Simulation summary

LuBiV2O8 [I-4m2]
functional: vdW-DF2
remark: doubtful: it includes the strain energy of another functional's geometry
mixing enthalpy with respect to I41/amd BiVO4 and I41/amd LuVO4: 10.79 meV per atom